Calculated properties

compound & symmetry & functional & volume per atom [Å³ per atom] \\
\hline
monoclinic C3 Pb3 Si2 & Pm & PET-MAD-S 1.6 (machine-learned potential) & 21.7 \\